Computed values

Task: estimate the DFT-r2SCAN result for Y2Hf3Zn2 (#160).
Answer: states at the Fermi level 0.53 per eV per atom

Q: What does r2SCAN+rVV10 give for Pb4MnS5 (#79)?
A: The electron mass (in the ab plane) is 0.32 m_e and the electron mass (along c) is 0.25 m_e.

Q: What does r2SCAN+rVV10 shifted to the HSE06 gap give for Rb2YPuS4 (#10)?
A: The theoretical onset above band gap is 0.26 eV, the onset of direct absorption at 10 per μm is 3.62 eV, the direct absorption at 589 nm is 0.13 per μm and the efficiency of an ideal solar cell 0.5 μm thick by direct absorption is 14.4 %.

Task: estimate the DFT-HSE06 result for K3AgU2S6 (#12).
Answer: theoretical least direct gap 2.26 eV

Q: What does DFT-r2SCAN give for CaLa2Rh2 (#127)?
A: The plasma frequency is 2.22 eV, the rms Fermi velocity is 3.09 ×10⁵ m/s, the resistivity times mean free path is 34.9 ×10⁻¹⁶ Ω m², the lowest plasma frequency is 2.14 eV, the highest plasma frequency is 2.38 eV and the resistivity times mean free path along best axis is 27.6 ×10⁻¹⁶ Ω m².

Q: What does DFT-r2SCAN give for CaRuSi2 (#11)?
A: The quadrupole coupling size (Ru) is 49.1 MHz and the highest NQR line (Ru) is 14.5 MHz.

Q: What does r2SCAN+rVV10 give for Ni(C2H8N2)(C2O4) (#12)?
A: The electrons per atom (filled shells, C 2p) is 2.2, the band centre from the valence band top (filled shells, C 2p) is -6.10 eV, the electrons per atom (filled shells, O 2p) is 4.6 and the band centre from the valence band top (filled shells, O 2p) is -4.78 eV.

Q: What does DFT-r2SCAN give for Sr2GaGe (#11)?
A: The quadrupole coupling size (Ge) is 13.4 MHz and the highest NQR line (Ge) is 2.19 MHz.